DFT results

With GGA-PBEsol, we obtain for a V_Rh[0] center (4-fold site) in YRh6Si4 (P-6m2) (relative to the pure elements, supercell of 33 atoms) a defect formation energy of 2.2 eV.
With GGA-PBEsol, we obtain for a V_La[0] center in La2Ir3CuP4 (P-4m2) (relative to the pure elements, supercell of 30 atoms) a defect formation energy of 5.2 eV.
Calculations on a V_S[0] center (next to 1 Hg and 3 Zn) in CdHg2Zn3S6 (P3m1) (relative to the pure elements, supercell of 48 atoms) with PET-OMAD-S (machine-learned potential) yield a defect formation energy of 2.2 eV.
With vdW-DF-cx, we obtain for a neutral Sc vacancy in Mg7Sc (I4/mmm) (72-atom cell, Mg-rich) (remark: doubtful: it includes the strain energy of another functional's geometry) a defect formation energy of 1.2 eV.
Calculations on a Vac_V[0] center in Ti3VN4 (Cmmm) (relative to the pure elements, supercell of 32 atoms) with GGA-PBEsol yield a defect formation energy of 2.2 eV.
Calculations on a V_Mg[0] center (next to 4 S) in Mg2Zn2S3Se (Pm) (relative to the pure elements, supercell of 32 atoms) with r²SCAN yield a defect formation energy of 6.4 eV.
With r²SCAN, we obtain for a V_Mo[0] center (site 2 of 2) in Mo2IrRh (Pmm2) (relative to the pure elements, supercell of 32 atoms) a defect formation energy of 3.0 eV.
Calculations on a V_Zn[0] center in Mg3CdZn2O6 (C222) (relative to the pure elements, supercell of 48 atoms) with GGA-PBEsol yield a defect formation energy of 6.2 eV.
With PET-OMat-S (machine-learned potential), we obtain for a V_W[0] center in Nb4WC2N3 (P-6m2) (relative to the pure elements, supercell of 40 atoms) a defect formation energy of 2.4 eV.
With GGA-PBEsol, we obtain for a V_Hf[0] center in HfCo2P2 (P-3m1) (relative to the pure elements, supercell of 30 atoms) a defect formation energy of 3.6 eV.
With GGA-PBEsol, we obtain for an Y_Ag[0] center in Sr2YAgSe4 (P2/m) (relative to the pure elements, supercell of 32 atoms) a defect formation energy of -3.3 eV.
Calculations on a V_Mg[0] center (site 2 of 5) in Mg15Sb (P-6m2) (supercell of 48 atoms, under antimony-rich conditions) with GGA-PBEsol yield a defect formation energy of 0.9 eV.
Calculations on a Cu_i[0] center in HfSn2Pt2S10 (P3m1) (relative to the pure elements, supercell of 45 atoms) with rVV10 yield a defect formation energy of 0.3 eV.
Calculations on a neutral P vacancy in Ga4AlN4P (Imm2) (50-atom cell, from the pure elements) with GGA-PBEsol yield a defect formation energy of -0.6 eV.
With SOGGA, we obtain for a V_Fe[0] center (6-fold site) in Ce4Fe3B6 (R-3m) (relative to the pure elements, supercell of 52 atoms) (remark: doubtful: it includes the strain energy of another functional's geometry) a defect formation energy of 3.2 eV.
Calculations on a V_Al[0] center (site 4 of 5) in MoRuCoAl9 (P1) (relative to the pure elements, supercell of 36 atoms) with HSE06 (remark: doubtful: it includes the strain energy of another functional's geometry) yield a defect formation energy of 1.2 eV.
Calculations on a B_i[0] center in Hf4CuGa (P4/mcc) (relative to the pure elements, supercell of 24 atoms) with r²SCAN yield a defect formation energy of 0.1 eV.
With rVV10, we obtain for a S_i[0] center in BSF (Amm2) (relative to the pure elements, supercell of 24 atoms) a defect formation energy of 1.0 eV.
With r2SCAN+SOC, we obtain for a V_W[0] center (next to 2 S and 4 Se) in TaW3SSe7 (Cm) (relative to the pure elements, supercell of 24 atoms) (remark: doubtful: it includes the strain energy of another functional's geometry) a defect formation energy of 4.6 eV.
Calculations on a Ta_Mo[0] center (site 3 of 3) in TaNb4Mo5 (P4/mmm) (relative to the pure elements, supercell of 40 atoms) with r2SCAN+SOC yield a defect formation energy of 0.3 eV.
With HSE06, we obtain for a neutral Cu vacancy (next to 8 Cu and 2 Ni) in LaNiCu11 (P-1) (26-atom cell, from the pure elements) (remark: doubtful: it includes the strain energy of another functional's geometry) a defect formation energy of 1.0 eV.
With SCAN+rVV10, we obtain for an Y_In[0] center (site 3 of 3) in Y3Sc2In3N8 (Cm) (relative to the pure elements, supercell of 32 atoms) (remark: doubtful: it includes the strain energy of another functional's geometry) a defect formation energy of -4.1 eV.
Calculations on a V_Fe[0] center in Fe3As (Pm-3n) (supercell of 32 atoms, under iron-rich conditions) with N12 (remark: doubtful: it includes the strain energy of another functional's geometry) yield a defect formation energy of 1.4 eV.
Calculations on a Pd_Sn[0] center (8-fold site) in BaPdSn3 (I4mm) (relative to the pure elements, supercell of 25 atoms) with r²SCAN yield a defect formation energy of 0.5 eV.
With r2SCAN+D3(BJ), we obtain for a V_Sb[0] center (next to 1 Al, 2 Ga and 1 In) in InGa4AlSb6 (P2) (relative to the pure elements, supercell of 24 atoms) (remark: doubtful: it includes the strain energy of another functional's geometry) a defect formation energy of 2.8 eV.
Calculations on a V_Sc[0] center (site 2 of 3) in Sc5AsSe4 (Immm) (relative to the pure elements, supercell of 30 atoms) with r2SCAN+SOC (remark: doubtful: it includes the strain energy of another functional's geometry) yield a defect formation energy of 0.4 eV.
With PET-OMAD-S (machine-learned potential), we obtain for a V_Te[0] center (site 1 of 3) in SbGaTe3 (P-1) (relative to the pure elements, supercell of 30 atoms) (remark: doubtful: it includes the strain energy of another functional's geometry) a defect formation energy of 1.3 eV.
With GGA-PBEsol, we obtain for a Pt_i[0] center in RhPt2Zn4 (I4/mmm) (relative to the pure elements, supercell of 28 atoms) a defect formation energy of -0.9 eV.
Calculations on a He_i[0] center in Ba2LuSbO6 (Fm-3m) (relative to the pure elements, supercell of 40 atoms) with GGA-PBEsol yield a defect formation energy of 1.5 eV.
With r²SCAN, we obtain for a Zn_Sn[0] center in ZnSnSi2O7 (C2/c) (relative to the pure elements, supercell of 44 atoms) a defect formation energy of 5.0 eV.
With MACE-MPA-0 (machine-learned potential), we obtain for a V_Ir[0] center in Y3Ir2Pd (Cmmm) (relative to the pure elements, supercell of 24 atoms) a defect formation energy of 1.3 eV.
Calculations on a V_Ba[0] center in BaMnCO3F2 (P6_3/m) (relative to the pure elements, supercell of 48 atoms) with GAM (remark: doubtful: it includes the strain energy of another functional's geometry) yield a defect formation energy of 7.3 eV.